{"compound": "nevskite (BiSe)", "space_group": "P3̄m1", "system": "neutral interstitial C atom, supercell of 36 atoms", "method": "LDA", "remark": "doubtful: the moment doesn't fit the electron count, so bands are partly filled on this k-mesh", "net spin moment of the cell [μB]": 1.329, "largest spin moment on one atom [μB]": 0.452}
{"compound": "rhombohedral Zr₂CN", "space_group": "R3̄m", "method": "PBEsol", "density of states within about 0.2 eV of the Fermi level [states/eV per atom]": 0.252, "mean Fermi velocity [10⁵ m/s]": 8.175}